| compound | space group | system | method | remark | result |
|---|---|---|---|---|---|
| AlAs (F-43m) with S on 3.12% of the As sites (6.8×10²⁰ cm⁻³) | - | periodic array of neutral dopants, at the undoped r2SCAN lattice, no spin-orbit coupling | r2SCAN | not checked against measurements | zone-folding-corrected Fermi velocity ratio v<sub>F</sub>(doped)/v<sub>F</sub>(undoped band) 0.98; fraction of spectral weight remaining in the unfolded band at the Fermi surface (FS) 93 %; fraction of the band's weight on sulfur at the Fermi surface 3.8 %; percentage contribution of the replaced atom to the undoped band at the Fermi level 1.3 % |
| the reaction Ni(CH2CHCH2)(Cp)* → Ni(cyclo[CCHCHCHCH])(CH2CHCH2)* + H* on Si-terminated NiSi2(111) precovered with 5.2 CH2CHCH2 per nm² | - | 1.15 nm² cell | rev-vdW-DF2 | this method missed its lab check on clean surfaces' barriers; the layer has a lower arrangement that the search missed; the saddle has no imaginary mode on a rigid slab; the surface itself rearranges; counts from the reactant's rearranged layer; the search may have missed a lower arrangement of the layer; a lower path may have been missed | transition-state level on the energy profile, with the gas-phase reactant as zero 2.08 eV |
| a-Al<sub>2</sub>O<sub>3</sub> surface, F surface density 7.2 nm⁻² | - | ligand transfer F* + HCOOH → HCOO* + HF, which hands HCOO to a top Al atom (originally bonded to 2 O and 2 F), periodic surface cell, 1.11 nm² in area | r2SCAN+rVV10 | not checked against measurements; one patch of a glass that a learned potential made; the surface is metastable, as it has a lower form | initial-state adsorption energy E<sub>ads</sub> (negative values indicate binding) -1.14 eV; reaction energy from the separated reactants to the separated products, in the surface's lowest form found -0.26 eV |
| threefold-coordinated Ge with two Si and one Ge neighbours and an unpaired dangling bond, near SiO<sub>2</sub> on relaxed Si<sub>0.25</sub>Ge<sub>0.75</sub>(001) | - | 1.4 Å into the Si0.25Ge0.75 from interface 1, total charge 0, reaction: Ge-H → bare Ge + H in a nearby bond | RPBE | one path at one site in one model; more than one step, with one saddle converged; the same calculation in HSE06 missed its lab check | forward reaction barrier 1.91 eV; E<sub>TS</sub> − E<sub>FS</sub> 0.46 eV |
| [Ca(C<sub>3</sub>H<sub>2</sub>O<sub>4</sub>)(OH)(H<sub>2</sub>O)<sub>5</sub>]- in aqueous media | - | capped trigonal prismatic, singlet, ligand bound by 1 carboxyl O; ligand, in any protonation state: malonate | ωB97M-V/SMD//B3LYP-D4 with 12 explicit outer waters | - | net IAO charge on the outer-sphere waters -0.38 e |
| o-HfO<sub>2</sub> | Pca2<sub>1</sub>, orthorhombic | defect pair of fluorine on the oxygen site and nitrogen on the oxygen site, charge -1, spin 1/2, on the O site with 3 Hf at a mean 2.10 Å and the O site with 4 Hf at a mean 2.18 Å, about C1 symmetry, nucleus: O with 3 Hf at 2.03 to 2.15 Å, 2.15 Å from the atom with the most spin | r2SCAN on HSE06 geometries | this charge is never the stable one; the electron may be partly the host's own; in a test radical the isotropic part was over 25% off the all-electron value | isotropic ¹⁷O hyperfine constant A<sub>iso</sub> -18.8 MHz; ¹⁷O anisotropic HFCC A<sub>aniso</sub> (A∥ = A<sub>iso</sub> + 2A_aniso) -5.46 MHz |
| SiCl adsorbed on Ru/Si-terminated CsCl-type RuSi(110) precovered with 14.4 Si per nm² | - | slab area 0.97 × 10⁻¹⁴ cm² per cell | rev-vdW-DF2 | the surface itself rearranges; an adsorbed state may be short-lived | q<sub>ads</sub> (Bader) 0.00 e; adsorbate-induced work function change 0.27 eV; highest harmonic wavenumber of the adsorbate 534 cm⁻¹ |
| α-cristobalite SiO<sub>2</sub>(101) slab with single (Q3) silanols at a coverage of 4.9 nm⁻² | - | N atom (in C7H14HfN3; bonded to 2 C and Hf; accepting an H bond from O) of the adsorbed product of the step O-Hf(C5H5)(NMe2)2* + N2H4 → O-Hf(C5H5)(NMe2)(NHNH2)* + HNMe2 (earlier: HfCp(NMe2)3 binds at O-H and loses NMe2 as HNMe2), adsorption density 0.61 nm⁻² | PBEsol ΔSCF on r2SCAN+rVV10 geometries | its lab check passed, but had no case like this; the product may have lower forms | N 1s core ionization energy (relative to the vacuum level of the surface with no adsorbate, calibrated using one experimental peak) 403.74 eV |
| InAs (F-43m) with Hg on 1.56% of the In sites (2.8×10²⁰ cm⁻³) | - | periodic array of neutral dopants, at the undoped r2SCAN+rVV10 lattice, no spin-orbit coupling | TASK on r2SCAN geometries | the same calculation in HSE06 missed its lab check | calculated band gap change of the undoped host at the same hole concentration in a jellium background 0.006 eV; increase in the optical gap ΔE<sub>g</sub>,opt (undoped host, equal hole density in jellium) 0.251 eV; optical mass m<sub>opt</sub> with the acceptors replaced by host atoms and jellium at the same hole count 0.452 m₀; unscreened plasma energy E<sub>p</sub> of the host crystal with the same hole density compensated by jellium instead of dopant ions 0.920 eV |
| bare GaP(110) | - | etch step (*Br)2(*PH)GaBr → the surface without it + GaBr3(g) (GaBr3 leaving; once the site has reacted with 3 HBr), 1.25 nm² cell | ωB97M-V//r2SCAN+rVV10 | not checked against measurements; no saddle was found | activation energy barrier 1.51 eV |
| Si(111) surface with all other sites capped by H | - | band of the rock of SiH2 bonded to Cl and Si (mixed with the motion of the slab's own bonds; one mode per cell) at the reacting site after the step SiH2Cl2(g) → SiH2Cl* + Cl* (at two neighbouring top atoms (bare Si and bare Si)), computational cell 1.2 nm² in area | PBEsol | not checked against measurements; the product may have lower forms; rough, from few k-points | infrared intensity per cell, sum of the two in-plane polarizations 0.9 km/mol |
| amorphous CaMgSi2O6 | - | one Ar atom, at one cell's lowest site, centred 2.42 Å from the nearest atom of the undisturbed glass, closest contact Ar to O 2.70 Å, at rest | r2SCAN+rVV10 | a learned potential made the glass | QTAIM charge of Ar -0.01 e; maximum atomic displacement of the glass 0.49 Å; ΔE<sub>strain</sub> of the amorphous host 0.33 eV |